First-principles data

When C_N in MgLa4N (P-1) (1-in-6 replacement) is calculated with r2SCAN meta-GGA, the lattice constant a is 6.490 Å, the lattice constant b is 7.140 Å, the lattice constant c is 8.472 Å, the mean distance from the doped site to its 6 nearest neighbours is 2.606 Å and the change in volume per atom is 0.542 %.